TlInClBr [P4mm], -1% uniaxial strain along [001]; PET-OMat-S (machine-learned potential); mean atomic volume: 31 Å^3/atom
cubic MoP [Fm-3m, cubic]; LDA (VWN); near-Fermi-level density of states (DOS, window half-width ≈ 0.2 eV): 1.192 states/eV per atom; mean Fermi speed: 3.894 10⁵ m/s